Task: estimate the DD-RSH-CAM result for interstitial Cl in wurtzite ZnO [P63mc] (remark: a lower state may be missing; the host's gap may be too wide; this method missed its lab check).
Answer: transition level above valence band (+1/-1) 3.04 eV and transition level below conduction band (+1/-1) 0.91 eV